Calculated properties

I loss from AlI3* to give AlI2* and I* on the Al-terminated (110) facet of Al3Ta already carrying 7.2 Br adatoms per nm², simulation cell of 1.4 nm² in the surface plane by rev-vdW-DF2 (remark: this method missed its lab check on clean surfaces' barriers; the surface itself rearranges; the layer rearranges into a lower form than its reference; an adsorbed state may be short-lived; the layer has a lower arrangement that the search missed; counts from the reactant's rearranged layer; may include a further rebuilding of the surface) -> reaction barrier measured from the adsorbed reactant 0.82 eV
reaction Si(CH3)(N(C(CH3)(NCH(CH3)2))(CH(CH3)2))* → SiN(C(CH3)(NCH(CH3)2))(CH(CH3)2)* + CH3* on Co(0001) by r²SCAN+rVV10//rev-vdW-DF2 (remark: the same calculation in rev-vdW-DF2 missed its lab check; its magnetic state may differ from rev-vdW-DF2's) -> reaction barrier measured from the adsorbed reactant 1.98 eV
Pt(111): N2* → 2 N* by rev-vdW-DF2 (remark: this method missed its lab check) -> reaction barrier measured from the adsorbed reactant 3.10 eV, transition-state energy relative to the gas-phase reactant 2.79 eV
reaction Al(CH3CH(CH2)CH3)(dmap)* → Al(CH3CH(CH2)CH3)* + dmap* on Al-terminated NiAl(100), dmap: 1-dimethylamino-2-propoxide by r²SCAN+rVV10//rev-vdW-DF2 (remark: the same calculation in rev-vdW-DF2 missed its lab check; DFT didn't follow the whole path) -> reaction barrier measured from the adsorbed reactant 0.93 eV
reaction AlCpCl2* → AlCpCl* + Cl* on Al-terminated D023-ZrAl3(110) by optB88-vdW//rev-vdW-DF2 (remark: the same calculation in rev-vdW-DF2 missed its lab check) -> reaction barrier measured from the adsorbed reactant 0.07 eV, transition-state energy relative to the gas-phase reactant -2.26 eV
reaction Ir(hfac)(CO)2* → Ir(CO)2* + hfac* on Ir(111) precovered with 11.2 Al per nm², 1.61 nm² cell, hfac: hexafluoroacetylacetonate by optB88-vdW//rev-vdW-DF2 (remark: the same calculation in rev-vdW-DF2 missed its lab check on clean surfaces' barriers; the surface itself rearranges; it may split as it lands; the search may have missed a lower arrangement of the layer; the saddle is mainly another motion than the bond's breaking; further bonds break past the saddle) -> reaction barrier measured from the adsorbed reactant 0.16 eV
reaction Rh(EtCp)(chd)* → Rh(cyclo[C(CHCH3)CHCHCHCH])(chd)* + H* on Rh(111) precovered with 7.6 O per nm², 1.57 nm² cell, chd: 1,3-cyclohexadiene by RPBE//rev-vdW-DF2 (remark: the layer rearranges into a lower form than its reference; includes a transfer of charge that depends on the cell, and is probably overstated; the layer has a lower arrangement that the search missed; the barrier may be too high, as the path starts above the reactants' lowest state; counts from the reactant's rearranged layer; the top may be too high, as its layer is in a higher form than the reactant's; the search may have missed a lower arrangement of the layer) -> reaction barrier measured from the adsorbed reactant 2.09 eV
CH4 dissociation to CH3 + H on Mo(321) with 7.2 preadsorbed CH3 per nm², simulation cell of 1.11 nm² in the surface plane by r²SCAN+rVV10//rev-vdW-DF2 (remark: the same calculation in rev-vdW-DF2 missed its lab check on clean surfaces' barriers; the search may have missed a lower arrangement of the layer) -> reaction barrier measured from the adsorbed reactant 0.95 eV, reverse activation barrier from the separately adsorbed products 1.52 eV, transition-state energy relative to the gas-phase reactant 0.73 eV, ΔΔE_TS (covered − clean, each vs. gas phase) 0.58 eV
the reaction NiCl* → Ni* + Cl* on Ni/Si-terminated NiSi(010) (axes b < a < c) by r²SCAN+rVV10//rev-vdW-DF2 (remark: the same calculation in rev-vdW-DF2 missed its lab check; the saddle has no imaginary mode on a rigid slab; the saddle is mainly another motion than the bond's breaking) -> reaction barrier measured from the adsorbed reactant 0.12 eV
bond-breaking step SiH(CH3)3* → Si(CH3)3* + H* on fluorine-precovered ruthenium (0001), 11.8 F nm⁻², simulation cell of 1.02 nm² in the surface plane by RPBE//rev-vdW-DF2 (remark: the barrier may be too high, as the path starts above the reactants' lowest state; the reactant is unbound in this method, so this means little) -> reaction barrier measured from the adsorbed reactant 1.66 eV
reaction Ni(CH2CHCH2)2* → Ni(CH2CHCH2)* + CH2CHCH2* on Ni-terminated δ-Ni2Si(100) (axes b < a < c) precovered with 2.9 CH2CHCH2 per nm², simulation cell of 1.05 nm² in the surface plane by r²SCAN+rVV10//rev-vdW-DF2 (remark: the same calculation in rev-vdW-DF2 missed its lab check on clean surfaces' barriers; the saddle has no imaginary mode on a rigid slab) -> reaction barrier measured from the adsorbed reactant 0.72 eV, transition-state energy relative to the gas-phase reactant -0.29 eV, ΔΔE_TS (covered − clean, each vs. gas phase) 2.75 eV
reaction HfCp2(NH)Cl* → Hf(HCl)Cp2N* on Hf/N-terminated HfN(100) by rev-vdW-DF2 (remark: this method missed its lab check; the barrier may be far too high, as the path may not begin at the reactant's lowest pose; the path's real top is probably higher; probably too high; only an estimate, as no saddle converged; a reactant or product has no intact minimum) -> reaction barrier measured from the adsorbed reactant 3.74 eV
dissociation of adsorbed C2H5 into adsorbed CH3 and CH2 on Si/Ti-terminated C54-TiSi2(131) (axis setting a < b < c) by optB88-vdW//rev-vdW-DF2 (remark: the same calculation in rev-vdW-DF2 missed its lab check) -> reaction barrier measured from the adsorbed reactant 1.12 eV
reaction Co(tmeda)Cl2* → Co(tmeda)Cl* + Cl* on Co/Si-terminated CoSi2(110), tmeda: tetramethylethylenediamine by RPBE//rev-vdW-DF2 -> reaction barrier measured from the adsorbed reactant 0.04 eV, transition-state energy relative to the gas-phase reactant -0.03 eV
reaction Ni(CH3NC(CH3)NCH2)(Me-amd)* → Ni(Me-amd)* + CH3NC(CH3)NCH2* on Ni(111), Me-amd: N,N'-dimethylacetamidinate by optB88-vdW//rev-vdW-DF2 (remark: the same calculation in rev-vdW-DF2 missed its lab check; the barrier may be too low, as DFT didn't follow the whole path; DFT didn't follow the whole path) -> reaction barrier measured from the adsorbed reactant 0.97 eV
the reaction CHCHC* → CHC* + CH* on Mo/Si-terminated tetragonal MoSi2(110) by r²SCAN+rVV10//rev-vdW-DF2 (remark: the same calculation in rev-vdW-DF2 missed its lab check) -> reaction barrier measured from the adsorbed reactant 2.19 eV